First-principles data

1. pyrite-type platinum dinitride, temperature: 600, bands: hse06, doping: 21: Boltzmann transport at a constant relaxation time (r2SCAN's bands fitted to HSE06's, with spin-orbit coupling) Seebeck coefficient at 600 K and a hole concentration of 10²¹ cm⁻³ in the constant relaxation time approximation 109 μV K⁻¹, m*$_{cond}$ (p = 10²¹ cm⁻³, T = 600 K) 0.42 mₑ, p-type Fermi surface complexity factor N$_{v}$*K* (10²¹ cm⁻³, 600 K) 10.5, peak thermoelectric power factor (PF) for holes at 600 K with a constant relaxation time of 10 fs 80.4 μW/(cm K²), doping-optimized p-type power factor along the most favorable axis at 600 K for a 10 fs scattering time 80.4 μW/(cm K²), ratio of the maximum p-type power factor along the best axis to the worst-axis power factor at the same carrier concentration and 600 K 1.0